Computed values

B3LYP-D4/C-PCM with 12 explicit outer waters run on [MoO₃(C₂H₄NO₂)₂]2- (solvent: water), octahedral, singlet, ligand bound by 2 amine N and 1 carboxyl O; ligand, in any protonation state: glycinate finished: mean bond length from Mo to the ligand's carboxyl O = 2.154 Å, mean bond length from Mo to the ligand's amine N = 2.349 Å, mean bond length from Mo to oxo = 1.754 Å, number of hydrogen bonds donated to the outer waters = 1, number of hydrogen bonds accepted from the outer waters = 11
B3LYP-D4/C-PCM with 12 explicit outer waters run on aqueous [MoO3(C6H4NO2)(OH)]²⁻, octahedral, singlet, ligand bound by 1 carboxyl O and 1 ring N; ligand, in any protonation state: picolinate finished: mean bond length from Mo to the ligand's carboxyl O = 2.237 Å, mean bond length from Mo to the ligand's ring N = 2.377 Å, mean bond length from Mo to oxo = 1.761 Å, mean bond length from Mo to hydroxide = 2.053 Å, number of hydrogen bonds donated to the outer waters = 1, number of hydrogen bonds accepted from the outer waters = 8
B3LYP-D4/C-PCM with 12 explicit outer waters run on [MoO₃(C₂O₄)(H₂O)]2- (solvent: water), octahedral, singlet, ligand bound by 2 carboxyl O; ligand, in any protonation state: oxalate finished: mean bond length from Mo to the ligand's carboxyl O = 2.189 Å, mean bond length from Mo to oxo = 1.747 Å, mean bond length from Mo to water = 2.382 Å, number of hydrogen bonds donated to the outer waters = 2, number of hydrogen bonds accepted from the outer waters = 8